Calculated properties

Task: estimate the r²SCAN result for a (101)-oriented surface of Os4ZnAl6Si (osmium zinc aluminum silicide) [C2, #5].
Answer: electron work function 4.71 eV

Task: estimate the the study of adsorption in HSE06+D4 (starting from r2SCAN's structures) result for a (100)-oriented surface of irarsite (IrAsS) [P213, #198].
Answer: hydrogen adsorption energy E_ads at the HSE06-D4 level -0.65 eV

Q: What does r²SCAN give for intermetallic PdSn [Pnma, #62]?
A: The bulk modulus K is 108 GPa.

Q: What does r2SCAN+rVV10 give for C4H [P-3m1]?
A: The bulk modulus K is 146 GPa.